Simulation summary

Crystal, Symmetry, Method, Remark, Result
Sr₂Cr₃As₂O₂, I4/mmm, r²SCAN, -, incompressibility 76 GPa
NaCeF₄, I4₁/amd, r2SCAN+U, -, volume 15 A^3/atom
MgCoSn, P4/nmm, r²SCAN, "metallic, and in good metals electrons carry most of the heat", K/G 2.18; longitudinal sound velocity 4.24 km/s; transverse sound velocity 2.26 km/s; Debye-averaged speed of sound 2.52 km/s; T_Debye 284 K; minimum lattice thermal conductivity 0.70 W m-1 K-1
Rb₂SnTeSe₂, P1̄, r2SCAN+rVV10, -, nearest-neighbour bond length d(Sn–Se) 2.47 Å; nearest-neighbour bond length d(Sn–Te) 2.69 Å; nearest-neighbour bond length d(Rb–Se) 3.34 Å
CaRh₂In, Fm3̄m, r²SCAN, -, L* (CIELAB colour) 78; a* value -3; b* value 4; chroma (C*ab) 5
Fe₂Ni₂₁B₆, Fm3̄m, r²SCAN, -, nearest-neighbour bond length d(Ni–B) 2.05 Å; Ni–Ni nearest-neighbor distance 2.36 Å; nearest-neighbour bond length d(Fe–Ni) 2.37 Å
CaNi₂Al₉, P6/mmm, r²SCAN, -, L* (CIELAB colour) 85; a* value -3; b* value 1; chroma (C*ab) 4
CoFeAlS₄, P4₁22, r²SCAN, -, electric field gradient (EFG) Vzz at cobalt nuclei 1.63 ×10²¹ V/m²; Co quadrupolar asymmetry parameter ηQ 0.88; magnitude of e²qQ/h at the Co site 16.5 MHz; max. NQR freq. (Co) 3.25 MHz; electric field gradient (EFG) Vzz at iron nuclei 13.1 ×10²¹ V/m²; Fe quadrupolar asymmetry parameter ηQ 0.49
TiTa, P4/nmm, r²SCAN, -, interband imaginary permittivity ε″ at 3 eV 14; interband imaginary permittivity ε″ at 5 eV 15
Nb₂FePdSn₂, I4̄2d, r²SCAN, -, first-order pressure coefficient of the electronic gap 4.6 meV/GPa; theoretical V(dE_g/dV) -0.73 eV; theoretical V(∂Eg^dir/∂V) -0.72 eV; hydrostatic bulk modulus 160 GPa
CH3EuO7S, P41, r2SCAN+rVV10, -, stiffness coefficient c11 118 GPa; stiffness coefficient c12 34.3 GPa; stiffness coefficient c13 41.2 GPa; stiffness coefficient c33 89.6 GPa; stiffness coefficient c44 34.2 GPa; stiffness coefficient c66 19.4 GPa
C₁₄H₁₂N₂NiO₂, P2₁/c, r2SCAN+rVV10, -, nearest-neighbour bond length d(N–H) 1.02 Å; nearest-neighbour bond length d(H–C) 1.08 Å; nearest-neighbour bond length d(C–O) 1.30 Å; C–C nearest-neighbor distance 1.38 Å; nearest-neighbour bond length d(N–Ni) 1.82 Å